Calculated properties

hexagonal MgNi$_2$In intermetallic (space group P6$_3$/mmc, no. 194) by PBEsol => lowest Γ-point phonon frequency excluding acoustic modes (imaginary reported as negative) 88.45 cm⁻¹, phonon resistivity ρ$_{ph}$ perpendicular to c at T = 300 K 11.52 μΩ·cm, phonon-limited resistivity along the c axis at 300 K 10.03 μΩ·cm, λ 0.334, electron mean free path at 300 K 9.404 nm
tetragonal titanium vanadium germanide TiVGe (space group I4/mmm, no. 139), +1% [100] uniaxial strain, lateral dimensions fixed by r2SCAN => density of states within about 0.2 eV of the Fermi energy 0.529 states/eV per atom, E(ε) − E(0) 0.890 meV/atom, uniaxial stress (tension positive) 1.893 GPa
rhombohedral Mo$_2$Ru$_4$CuAl intermetallic (space group R$\bar{3}$m, no. 166) by r2SCAN => phonon resistivity ρ$_{ph}$ perpendicular to c at T = 300 K 35.27 μΩ·cm, phonon-limited resistivity along the c axis at 300 K 32.39 μΩ·cm, λ 0.212, electron mean free path at 300 K 9.646 nm
TiMo2Ru (space group Immm), on the lattice of TiV2Ru by HSE06 => computed band gap 0.0 eV
tetragonal Ga$_2$AlNAs$_2$ (space group I$\bar{4}$m2, no. 119), P = 2.5 GPa by SOGGA11 (remark: doubtful: the gap is so narrow that the bands may be crossed or inverted) => computed band gap 0.1 eV
orthorhombic titanium gallium germanide Ti$_2$GaGe$_3$ (space group Amm2, no. 38) by HSEsol => mean atomic volume 15 Å³ per atom
BaSrIn4S4Se4 (space group C222), at 4 GPa by LDA => mean atomic volume 25 Å³ per atom
orthorhombic hafnium chromium nitride Hf$_2$CrN$_3$ (space group Immm, no. 71) by PBEsol (remark: without LO-TO splitting) => highest phonon wavenumber at q = 0 (without LO–TO splitting) 637 cm⁻¹
trigonal yttrium oxyselenide (space group P$\bar{3}$m1, no. 164), +3.6% equibiaxial strain in (0001), other strain components zero by LDA => E(ε) − E(0) 36.09 meV/atom, average in-plane stress (tensile positive) 9.036 GPa
rutile tin(IV) oxide, (100) biaxial strain, ε = +0.75% by QSGW => computed minimum direct band gap 3.821 eV; vs lab value: unstrained SnO2 (rutile, P42/mnm): band gap = 3.7 eV
Ag4TeS7 (space group P1) by r2SCAN => lowest Γ-point phonon frequency excluding acoustic modes (imaginary reported as negative) 29.01 cm⁻¹, relative permittivity ε$_r$ (electronic contribution, averaged over directions) 7.261, directionally averaged long-wavelength refractive index 2.695
orthorhombic TaNb$_2$CN$_2$ (space group Amm2, no. 38) by HSE12s+SOC => computed band gap 0.0 eV
ZrGeC2 (space group P3m1), on the lattice of ZrSiC2 by SCAN+rVV10 => computed minimum direct band gap 1.353 eV
In4Bi3Sb (space group P-43m) by HSE06 (remark: doubtful: it includes the strain energy of another functional's geometry) => E$_{mix}$ (ref. InSb and InBi, both F$\bar{4}$3m) 4.031 meV/atom
MgTiSe3 (space group R-3), on the lattice of MgSiSe3 by HSE06 => computed minimum direct band gap 1.487 eV
orthorhombic iron ruthenium boride FeRuB$_2$ (space group Imm2, no. 44) by LDA => enthalpy of formation -0.3 eV per atom